Simulation summary

Task: estimate the r2SCAN+rVV10 result for the band of the O-H stretch of hydrogen-bonded OH bonded to three Al (the higher in wavenumber of 2 such; one mode per cell) at the reacting site after the step O-H* + HfCl4 → O-HfCl3* + HCl on hydroxylated α-Al₂O₃(11̄02) surface with 4.1 terminal and 4.1 bridging OH groups per nm² (1.2 nm² cell) (remark: such values missed their lab check in r2SCAN+rVV10; the product may have lower forms).
Answer: harmonic wavenumber 2768 cm-1 and harmonic wavenumber with D in place of H 2024 cm-1

Task: estimate the r2SCAN+rVV10 result for the band of the wag of NH2 bonded to Hf and Si (mixed with the rock of NH2 bonded to Si; Si-N stretch of NH2 bonded to Si; the lower in wavenumber of 2 such; one mode per cell) at the reacting site after the step N-H* + HfCl4 → N-HfCl3* + HCl on alpha-cristobalite SiO₂ (101) surface carrying 4.9 × 10¹⁴ NH₂/cm² (1.6 nm² cell) (remark: such values missed their lab check in r2SCAN+rVV10; one of several forms of this termination; the product may have lower forms).
Answer: harmonic wavenumber 899 cm-1